crystal & space group & system & method & vacuum work function [eV] & measured \\
\hline
bismuth-IV(100) surface & - & outermost layer Bi, subsurface 2 Bi & r2SCAN+rVV10 & 4.02 & Bi (R-3m): work function 4.22 eV (relatively uncertain, photoemission) \\
AlNb4Te4Se4(311) surface & #216 & outermost layer TeSe (out of TeSe2), subsurface Al & r2SCAN+rVV10 & 5.00 & - \\
A15 V3Ge(100) surface & - & outermost layer V, subsurface V2Ge & DFT-r2SCAN & 3.53 & - \\
Ca3Ag2Al7 & R-3m & (0001) surface, ending in half a plane of Al over Ca & DFT-r2SCAN & 2.93 & - \\